Computed values

Formula  Space group  System  Method  Result  experimental value
Bi1 I2 O2 Y1  P4mm  gap: HSE06, wavelength: 775, thickness: 500  an independent-particle absorption spectrum (r²SCAN, shifted to HSE06's gap)  Abbe number 13.6  -
Lu1 O4 Sb1  C2/c  -  r²SCAN+rVV10  density 8.43 g/cm³; energy above competing phases 40 meV/atom; cohesive energy 5.76 eV/atom  -
Gd3CHSe2  R3m  -  DFT-PBE  largest atomic moment 6.89 μB; magnetisation 0.60 T; lead of parallel spins over the best other order -4 meV per magnetic atom  -
vanadia  C2  -  DFT-r2SCAN  density 2.27 g/cm³; energy above competing phases 46 meV/atom; cohesive energy 5.79 eV/atom  V2O5 (Pmmn): density 3.357 g/cm³, cohesive energy 5.68 eV per atom (atomization enthalpy at 298 K, from measured heats, thermochemical cycle)